Simulation summary

(110)-oriented VPtSi surface (F-43m), 10.2 Å film by DFT (PBEsol) (remark: doubtful) => mean distance to the nearest neighbour 2.442 Å, distance between the film's outermost nuclei 8.220 Å, shortest distance between two atoms 2.359 Å